Simulation summary

crystal	method	calculated band-gap energy [eV]	measured
rock-salt magnesium selenide	HSE06@PBE	2.7	MgSe (zinc blende, F-43m): band gap = 4.05 eV (300 K)